At the r2SCAN+rVV10 on rescaled r2SCAN geometries level, the O_i defect in AlNi3 (Pm-3m, no. 221) (under 1 bar of O2, if no compound forms) (remark: not checked against measurements; run without spin, though r2SCAN would give the crystal moments) shows a log10 of the equilibrium concentration of dissolved O in atoms per host atom at 800 °C of -2.5.
According to PBEsol on rescaled r2SCAN geometries, the O_i defect in Cu (Fm-3m, no. 225) (under 1 bar of O2, if no compound forms) (remark: the same calculation in r2SCAN missed its lab check on heats of solution) has a log10 of the equilibrium concentration of dissolved O in atoms per host atom at 100 °C of -8.1, a log10 of the equilibrium concentration of dissolved O in atoms per host atom at 400 °C of -6.6 and a log10 of the equilibrium concentration of dissolved O in atoms per host atom at 800 °C of -5.8.